1. clean TiN(100), reaction Mo(cht)(CO)3 → Mo(cht)(CO)2* + CO* (and then CO leaves to the gas; Mo(cht)(CO)3 = tricarbonyl(cycloheptatriene)molybdenum) at a full inhibitor layer of ethanol (bound by EtOH → C2H5O* + ½ H2; 6.7 per nm²), lateral cell area: 1.78 nm²: r2SCAN+rVV10 (remark: not checked against measurements; a higher saddle may lie on the way; from a constrained structure, not a true saddle) transition-state energy (relative to the separated reactants) 1.82 eV, shift of the transition-state energy by the inhibitor (inhibited less uninhibited surface, each at its best site) 2.87 eV
2. amorphous HfO2 with 6.7 OH per nm², trichloro(cyclopentadienyl)hafnium adsorbed on a full inhibitor layer of butanethiol (bound by BuSH + OH* → C4H9S* + H2O; 3.3 per nm²), 1.19 nm² cell, gas at 10 Pa: transition-state theory on ωB97M-V//r2SCAN+rVV10 (remark: not checked against measurements; one patch of a glass that a learned potential made; with estimated vibrations) log10 of the equilibrium fractional coverage by the intact molecule, ignoring reactions (250 °C) -0.1